DFT results

According to revPBE, a thin (111)-oriented layer of NiAs2 (about 10 Å thick, with Bi for the outermost As) has an E_vac − E_F of 3.94 eV.